We ran r2SCAN+rVV10 on PtS4Sc2 (space group P4/ncc, No. 130) and found that its formation energy is -1.64 eV/atom.
When MnRu2Se5 (space group C2/m, No. 12) is calculated with r2SCAN+rVV10, the formation energy is -0.41 eV/atom.